Simulation summary

crystal	symmetry	system	theory	result
Nb6AsP5	C2	substitutional Ti impurity at the Nb site (TiNb) (site 4 of 4), dopant: Ti, 5.56%	PBE	a-axis length 4.758 angstrom; lattice parameter b 11.50 angstrom; c 7.507 angstrom; ⟨dNN⟩ (dopant site, 6-fold coordination) 2.542 angstrom; change in cell volume per atom -0.096 %
Al4CuRu	R-3m	-	PBE	a-axis length 4.118 angstrom; c 20.43 angstrom
ordered W0.5Mo0.5Te2	P2_1/m	substitutional Ta impurity at the W site (TaW), 1 in every 4 substituted	rVV10	a-axis length 6.447 angstrom; lattice parameter b 3.572 angstrom; c 14.00 angstrom; ⟨dNN⟩ (dopant site, 8-fold coordination) 2.865 angstrom; change in cell volume per atom -0.537 %
CdK4As2	R-3m	substitutional Sr impurity at the K site (SrK) (10-fold site), 1 in every 16 substituted	r²SCAN	a-axis length 5.767 angstrom; c 27.61 angstrom; ⟨dNN⟩ (dopant site, 10-fold coordination) 3.708 angstrom; change in cell volume per atom -1.546 %
NbWSi4	C2/m	-	PBE	a-axis length 8.669 angstrom; lattice parameter b 3.254 angstrom; c 6.518 angstrom
CuMgSrSb2	P3m1	substitutional Te impurity at the Sb site (TeSb) (next to 1 Cu and 3 Mg), 1 in every 12 substituted	PBEsol	a-axis length 4.440 angstrom; c 7.907 angstrom; ⟨dNN⟩ (dopant site, 4-fold coordination) 2.932 angstrom; change in cell volume per atom 0.582 %
Si2CGe	R3m	-	LDA	a-axis length 3.325 angstrom; c 18.10 angstrom; ρ 4.048 g/cm3; mean distance to the closest neighbouring atom 2.016 angstrom; smallest interatomic separation 1.895 angstrom
ordered Cd0.5Zn0.5O	P3m1	-	PBEsol	a-axis length 3.385 angstrom; c 16.87 angstrom